GeNi<sub>2</sub>Si (100) (Pmn2<sub>1</sub>), film thickness 5.0 Å
functional: DFT (PBEsol)
surface energy: 1.85 J/m²

argutite (germanium dioxide), neutral Ge monovacancy, 24-atom host supercell, O-rich regime
functional: PW91
remark: doubtful: it includes the strain energy of another functional's geometry
formation energy: 6.29 eV

GeInO<sub>7</sub>ScSi (P1)
functional: DFT (PBEsol)
mean electron effective mass: 0.43 electron masses

rock-salt zinc oxide (Fm-3m)
functional: DFT-LDA
calculated widest gap near the Fermi level: 0.800 eV
calculated gap between filled and empty levels: 0.800 eV
observed: ZnO (hexagonal): band gap 3.2 eV (300 K, direct)

rutile vanadium dioxide (100), film thickness 4.5 Å
functional: DFT (PBEsol)
density of states within about 0.2 eV of the Fermi level: 0.392 states/eV per atom
spin polarisation near the Fermi level: 97.44 %
largest spin moment on one atom: 0.764 μB

half-Heusler MnPtSb (110), film thickness 11.0 Å
functional: DFT-LDA
density of states within about 0.2 eV of the Fermi level: 0.330 states/eV per atom
spin polarisation near the Fermi level: 76.14 %
largest spin moment on one atom: 3.949 μB

AsGa<sub>3</sub>InPSb<sub>2</sub> (Cm)
functional: AM05
volume: 26.3 Å³ per atom

Ru2FePb (Fm-3m), (110) surface, 4.4 Å film
functional: DFT (PBEsol)
net magnetic moment: 0.61 μB per atom